Simulation summary

DFT (PBE) gives RbKBrI [P4/mmm] (+3.6% biaxial strain in the (001) plane, other dimensions held) a conduction-band effective mass of 0.38 mₑ.
r2SCAN meta-GGA gives orthorhombic Al2TaNbO8 (aluminum tantalum niobium oxide) [Immm, orthorhombic] a conduction-band effective mass of 0.94 mₑ.
DFT (PBE) predicts that orthorhombic YSc2In2N5 (yttrium scandium indium nitride) [Immm, orthorhombic] (biaxially strained by +1.6% in the (001) plane, cell otherwise fixed) has a conduction-band effective mass of 0.14 mₑ.
DFT-LDA predicts that orthorhombic YScAl2N4 (yttrium scandium aluminum nitride) [Pmm2, orthorhombic] (under uniaxial strain of -1.5% in the [100] direction) has a conduction-band effective mass of 0.33 mₑ.
DFT-LDA gives orthorhombic Ca3SnSe4 (calcium tin selenide) [Pmmm, orthorhombic] (remark: doubtful) a conduction-band effective mass of 0.40 mₑ.
r2SCAN meta-GGA predicts that tetragonal ScGaP2O8 [P-4, tetragonal] ((001) in-plane biaxial strain of -2%) has a conduction-band effective mass of 0.67 mₑ.
LAK gives orthorhombic TiGeO4 [Pnc2, orthorhombic] a conduction-band effective mass of 1.47 mₑ.
DFT (PBE) gives orthorhombic Be3ZnO4 (beryllium zinc oxide) [Amm2, orthorhombic] (under uniaxial strain of +0.75% in the [010] direction) a conduction-band effective mass of 0.46 mₑ.
DFT (PBEsol) predicts that Sc4GaN5 [R-3m] (remark: doubtful: the gap is so narrow that the bands may be inverted) has a conduction-band effective mass of 0.29 mₑ.
DFT (PBE) gives orthorhombic MgCdSn2O6 (magnesium cadmium tin oxide) [Pmn2_1, orthorhombic] a conduction-band effective mass of 0.20 mₑ.
r2SCAN meta-GGA predicts that trigonal GeSi3O8 [P3, trigonal] (at 3 gigapascals) has a conduction-band effective mass of 0.59 mₑ.
DFT (PBE) gives monoclinic Y6ScInN8 (yttrium scandium indium nitride) [C2/m, monoclinic] (under uniaxial strain of +0.75% in the [001] direction) a conduction-band effective mass of 0.27 mₑ.
DFT (PBEsol) predicts that orthorhombic CuTaS3 (copper tantalum sulfide) [Pnma, orthorhombic] has a conduction-band effective mass of 0.79 mₑ.
DFT-LDA gives monoclinic Zn2SiGeP4 [Pc, monoclinic] a conduction-band effective mass of 0.41 mₑ.
DFT (PBEsol) predicts that orthorhombic MgZn2Te3 (magnesium zinc telluride) [Imm2, orthorhombic] has a conduction-band effective mass of 0.11 mₑ.
DFT (PBEsol) predicts that rhombohedral Ge2Si3 [R3m, rhombohedral] (biaxially strained by +3% in the (0001) plane, cell otherwise fixed) (remark: doubtful) has a conduction-band effective mass of 0.13 mₑ.
mBJ predicts that MgCdZn2O4 [Pm] has a conduction-band effective mass of 0.36 mₑ.
DFT (PBEsol) predicts that monoclinic InGa2Al3P6 (indium gallium aluminum phosphide) [Cm, monoclinic] (under uniaxial strain of +1.6% in the [001] direction, other dimensions fixed) has a conduction-band effective mass of 0.34 mₑ.
rev-vdW-DF2 gives Ge2Si [I-4m2] (-2% biaxial strain in the (110) plane) (remark: doubtful) a conduction-band effective mass of 0.26 mₑ.
SCAN predicts that trigonal ZrSi5C6 [P3m1, trigonal] has a conduction-band effective mass of 0.34 mₑ.
DFT (PBEsol) gives tetragonal KNaNiF4 (potassium sodium nickel fluoride) [I4mm, tetragonal] (remark: doubtful) a conduction-band effective mass of 1.47 mₑ.
AM05 predicts that monoclinic HfWO5 (hafnium tungsten oxide) [Pm, monoclinic] (+3.6% shear deformation between [010] and [001]) has a conduction-band effective mass of 0.67 mₑ.
DFT (PBE) gives CdZn4S5 [P3m1] a conduction-band effective mass of 0.20 mₑ.
AM05 gives Mg3ZnGe2O8 [R-3m] a conduction-band effective mass of 0.28 mₑ.
DFT-LDA predicts that hexagonal ZrSiC2 [P6_3mc, hexagonal] has a conduction-band effective mass of 0.20 mₑ.
DFT (PBEsol) gives tetragonal YScAl2O6 (yttrium scandium aluminum oxide) [I-42m, tetragonal] a conduction-band effective mass of 1.04 mₑ.
DFT-LDA predicts that monoclinic Al4As3Sb [Cm, monoclinic] ((010) in-plane biaxial strain of +3%) has a conduction-band effective mass of 0.10 mₑ.
DFT (PBE) gives rhombohedral perovskite potassium niobium oxide a conduction-band effective mass of 0.92 mₑ.
DFT (PBE) predicts that monoclinic HfZr2O6 (hafnium zirconium oxide) [C2, monoclinic] (under uniaxial strain of +1.2% in the [100] direction) has a conduction-band effective mass of 0.64 mₑ.
SCAN predicts that monoclinic Pb8SSe4Te3 [Pm, monoclinic] has a conduction-band effective mass of 0.15 mₑ.
DFT (PBEsol) predicts that HfZrO4 [P21/m] (-1% biaxial strain in the (001) plane) has a conduction-band effective mass of 0.79 mₑ.
GLLB-SC gives hexagonal lithium iodide [P6_3/mmc, hexagonal] a conduction-band effective mass of 0.31 mₑ.